Simulation summary

CaZnSi in #194, neutral zinc-on-calcium antisite (Zn_Ca), calculated in a cell of 24 atoms by PBEsol => DOS near E_F (about ±0.4 eV) 0.243 states/eV per atom